DFT results

RPBE on rescaled PBEsol geometries run on Ni (space group Fm-3m), B step (close-packed, with a triangular microfacet) on the (111) surface, unreconstructed, one layer high, from the vicinal (553) surface with terraces 9.2 Å wide (remark: such dipoles came out smaller than the few measured ones) finished: step dipole moment per period (positive if it lowers the work function) = 0.151 D
GGA-PBEsol run on cubic rhodium (Rh) (space group Fm-3m, #225), step running along the [1-10] direction on the (110) facet, no reconstruction, monolayer-high, from the (7 7 -1) vicinal surface with 13.2 Å wide terraces (remark: rough, as it depends on the slab's thickness; such dipoles came out smaller than the few measured ones) finished: step dipole moment per period (positive if it lowers the work function) = -0.064 D
r2SCAN+rVV10 on rescaled PBEsol geometries run on Pt (space group Fm-3m), B step (close-packed, with a triangular microfacet) on the (111) surface, unreconstructed, one layer high, from the vicinal (553) surface with terraces 10.4 Å wide (remark: such dipoles came out smaller than the few measured ones) finished: step dipole moment per period (positive if it lowers the work function) = 0.181 D